Calculated properties

We ran SevenNet-0 (machine-learned potential) on W(Re) in ThReB₄ (Cmmm) (1 out of 4) and found that its substitution energy is -0.27 eV.
When neutral V(In) in ordered In₀.₂₅Ga₀.₇₅Se (P3m1) (32 atoms per supercell) is calculated with PBE+D3(BJ) (remark: doubtful: the moment doesn't fit the electron count, so bands are partly filled on this k-mesh), the net spin moment of the cell is 0.778 μB and the largest spin moment on one atom is 0.163 μB.